Computed values

MgZnSiAl2 (space group I4mm) was studied in PET-OMAD-S (machine-learned potential), where its bulk modulus equals 68 GPa. Within PBEsol+SOC, ReCl6 (space group P-31m) is found to have a magnetic moment of 0.1 μB/atom. Within HSE06 hybrid DFT, Mo6MnFeAl4C4 (space group Cm) (uniaxially strained by +2.4% along [010]) is found to have a density of states within about 0.4 eV of the Fermi level of 0.330 states/eV per atom, a spin polarisation near the Fermi level of -9.38 % and a largest spin moment on one atom of 2.630 μB. Within HSE06 hybrid DFT, Y2O2Te (space group I4/mmm) is found to have a calculated smallest direct gap of 3.053 eV and a hole mass (harmonic mean over directions) of 0.413 m_e. When CuAlS2 (chalcopyrite, I-42d) is measured, the refractive index is 2.4. CuAlS2 (space group P1) was studied in r2SCAN meta-GGA, where its onset of strong absorption (10 per μm) equals 2.986 eV, its reflectance at 589 nm equals 22.08 %, its refractive index at 589 nm equals 2.771, its extinction coefficient at 589 nm equals 0.063, its refractive index at 193 nm equals 2.876 and its extinction coefficient at 193 nm equals 1.295. Ca2LaPt2PdSn3 (space group Amm2) was studied in r2SCAN meta-GGA, where its lowest optical phonon at the zone centre (negative if imaginary) equals 68.27 cm⁻¹. Within SevenNet-l3i5 (machine-learned potential), SrPtCu4 (space group P-6m2) (remark: without LO-TO splitting) is found to have a highest zone-center phonon of 205 cm-1. Ni3P2 (space group P-4m2) (constrained to the Rh3P2 lattice) was studied in HSE06 hybrid DFT, where its density of states within about 0.2 eV of the Fermi level equals 0.454 states/eV per atom. Within SCAN, Cr3Ge (space group Pm-3n) (remark: doubtful: it includes the strain energy of another functional's geometry) is found to have a formation energy of -0.1 eV/atom. Kr (space group Fm-3m) was studied in PET-MAD-S 1.6+D3(BJ) (machine-learned potential), where its volume equals 47 Å³/atom. InPtSi (space group Pnma) was studied in MACE-MPA-0 (machine-learned potential), where its volume equals 18 Å³/atom. CaNi2Ga (space group P63/mmc) was studied in HSE06 hybrid DFT, where its lowest optical phonon at the zone centre (negative if imaginary) equals 44.23 cm⁻¹.